DFT results

At the PET-MAD-S 1.6 (machine-learned potential) level, Cd5S4Te (space group R-3m) shows a bulk modulus B of 74 GPa. According to GFN1-xTB (tight binding), In2Ga2AlP5 (space group C222) has a bulk modulus B of 72 GPa. At the PET-OMAD-S (machine-learned potential) level, cubic Mo-Re compound MoRe (space group Pm-3m) shows a bulk modulus B of 310 GPa. At the PET-OMat-S (machine-learned potential) level, TaNb2C3 (space group Amm2) shows a bulk modulus B of 267 GPa.